Calculated properties

[PET-MAD corrected by r2SCAN, by classical dynamics] Ta2B (I4/m), temperature: 1500: mean linear thermal expansion from 300 K to 1500 K in dynamics under a potential corrected by DFT = 6.7 10⁻⁶/K